Simulation summary

Formula  Space group  System  Functional  Remark  Result
H2O adsorbate on the clean (0001) surface of titanium  -  coverage 0.84 × 10¹⁴ cm⁻², molecular state  r2SCAN+rVV10  the slab's magnetism is unchecked; the slab's magnetism is probably much exaggerated; at best metastable, as a reacted form is lower in r2SCAN+rVV10  substrate deformation energy E_def,sub 0.13 eV; adsorbate deformation energy 0.01 eV; interaction energy (E_int) of the distorted fragments, adsorbate and surface -0.84 eV; non-local dispersion part of the adsorption energy -0.11 eV; ΔE_ZPE on adsorption 0.06 eV; highest harmonic vibrational frequency of the adsorbate 3741 cm-1
O-deficient site (V_O) with added N close to the a-Al2O3/a-InGa3Zn2O8 interface  -  z = 5.2 Å into amorphous Al2O3, with z = 0 at interface 1  DFT-r2SCAN  one site in one model; the same calculation in HSE06 missed its lab check  (+3/+2) charge transition level above the a-InGa3Zn2O8 VBM 0.68 eV; (+2/+1) charge transition level above the a-InGa3Zn2O8 VBM 0.74 eV; (+2/0) charge transition level above the a-InGa3Zn2O8 VBM 0.74 eV; (+1/0) charge transition level above the a-InGa3Zn2O8 VBM 0.74 eV; (0/-1) charge transition level above the a-InGa3Zn2O8 VBM 1.46 eV
wurtzite gallium nitride  -  v_Ga, charge 0, spin 3/2, about C3v symmetry, nucleus: N with 4 Ga at 1.94 to 1.96 Å, 3.03 Å from the atom with the most spin, mean of 9 alike  r2SCAN on HSE06 geometries  -  ¹⁴N NQCC 0.10 MHz; ∫(ρ↑ − ρ↓) dV over the atom's Voronoi cell 0.036 electrons
isolated system of one neutral zinc atom and one neutral gallium atom  -  lowest-lying state found, unrestricted orbitals  scalar-relativistic r2SCAN  -  number of unpaired electrons (n_α − n_β) at r = 0.6 Å 1; number of unpaired electrons (n_α − n_β) at r = 0.7 Å 1; number of unpaired electrons (n_α − n_β) at r = 0.8 Å 1; number of unpaired electrons (n_α − n_β) at r = 0.9 Å 3; number of unpaired electrons (n_α − n_β) at r = 1 Å 3; number of unpaired electrons (n_α − n_β) at r = 1.1 Å 3
Si (silicon)  Fd-3m, No. 227  In_Si at the extrinsic Frank partial, Burgers vector 1/3⟨111⟩, line along ⟨110⟩, fault plane (111), core structure: 5/7 ring, with every atom fourfold, one defect per 15.4 Å of line  DFT-r2SCAN  not checked against measurements  charge transition level ε(+1/0) at the dislocation core, relative to the bulk VBM 0.30 eV; charge transition level ε(0/-1) at the dislocation core, relative to the bulk VBM 0.35 eV; 0/-1 charge-state transition energy in the bulk crystal, away from the dislocation, referenced to the bulk valence band edge 0.07 eV
orthorhombic antipolar HfO2 (space group No. 61, Pbca) containing cerium on 6.25% of its cation sites  -  in-plane lattice fixed to the polar phase's (111) plane at +2% biaxial strain, most stable orientation of this phase, one Hf30Ce2O64 special quasirandom structure  r2SCAN+rVV10  not checked against measurements  theoretical electronic band gap (counting any defect levels) 2.4 eV
polar orthorhombic (Pca21) Hf0.5Zr0.5O2 with Sc on 6.25% of the cation sites and compensating vacancies on 1.56% of the O sites  -  (001) film at +3% biaxial strain, one quasi-random Hf15Zr15Sc2O63 cell, single domain, axis 1 the long one and 3 along the polarization as counted from fluorite  DFT-r2SCAN  not checked against measurements  elastic stiffness constant C44 74 GPa; elastic stiffness constant C55 34 GPa; elastic stiffness constant C66 76 GPa
amorphous InGaZnO4  -  H atom (neighbours Zn at 1.74 Å (which has 3 O), In at 1.83 Å (4 O); nearest O at 2.73 and 2.77 Å) at an O vacancy holding one H (charge +1; as H on metal; the missing O was bonded to 3 In and 1 Zn; nearest metals Zn at 1.9 Å, In at 2.0 Å, In at 2.4 Å, In at 2.4 Å and Ga at 3.5 Å)  HSE06 on r2SCAN geometries  such values missed their lab check, which had only other elements; a learned potential made the glass  ²H NMR quadrupolar coupling parameter C_Q 0.052 MHz; η_Q 0.60